Calculated properties

Compound  Case  Method  Remark  Removal energy at the easiest site found, with any ligands taken from the surface [eV]
Si(111):H, one H on each top Si atom, after substituting I for 7.8 H per nm²  removal of one surface atom as SiI4(g), lateral cell area of 1.15 nm²  rev-vdW-DF2//r2SCAN+rVV10  not checked against measurements; an upper bound  5.22
F-containing a-SiO2 with 1.4 HF/nm² adsorbed (rearranged structure)  removal of one surface atom as H2O(g), lateral cell area of 1.45 nm²  r2SCAN+rVV10  not checked against measurements; a rebuilt layer, which a real surface needn't reach; an upper bound; one patch of a glass that a learned potential made  5.62